Computed values

compound  space group  case  functional  remark  result
V2GeO2  -  two-dimensional (2D) nanosheet  GGA-PBEsol  -  mean distance to the nearest neighbour 1.917 Å; height between the outermost atoms 6.020 Å; lattice constant a 2.990 Å; mean distance from the Ge site to its 4 nearest neighbours 2.575 Å
KAlF4  I-4m2  +1.5% shear strain between [100] and [001]  GGA-PBE  -  mean distance to the nearest neighbour 1.889 Å; shortest distance from F to its first shell of neighbours 1.704 Å; longest distance from F to its first shell of neighbours 1.705 Å
ordered Ge0.5Si0.5O2  Cc  +1.6% (001) biaxial strain, out-of-plane dimension fixed  GGA-PBE  doubtful  mean distance to the nearest neighbour 1.664 Å; shortest distance from O to its first shell of neighbours 1.637 Å; longest distance from O to its first shell of neighbours 1.773 Å
GaN  -  +4.5% [1-100]/[0001] shear strain  GGA-PBEsol  -  mean distance to the nearest neighbour 1.939 Å; shortest distance from Ga to its first shell of neighbours 1.937 Å; longest distance from Ga to its first shell of neighbours 1.956 Å
KTiOSe  Pmm2  constrained to the RbTiOSe lattice  GGA-PBE  -  mean distance to the nearest neighbour 2.314 Å; mean distance from the K site to its 2 nearest neighbours 2.825 Å
TiMoTe4  P-6m2  +4.5% shear strain between [11-20] and [0001]  rVV10  -  mean distance to the nearest neighbour 2.783 Å; shortest distance from Mo to its first shell of neighbours 2.780 Å; longest distance from Mo to its first shell of neighbours 2.786 Å
ordered Sc0.25Ga0.5Al0.25N  P-42m  +1% (001) biaxial strain, out-of-plane dimension fixed  GGA-PBEsol  -  mean distance to the nearest neighbour 1.955 Å; shortest distance from N to its first shell of neighbours 1.922 Å; longest distance from N to its first shell of neighbours 2.067 Å
K3CoF6  Fm-3m  +4.5% (001) biaxial strain, out-of-plane dimension fixed  GGA-PBEsol  -  mean distance to the nearest neighbour 2.231 Å; shortest distance from Co to its first shell of neighbours 1.884 Å; longest distance from Co to its first shell of neighbours 1.960 Å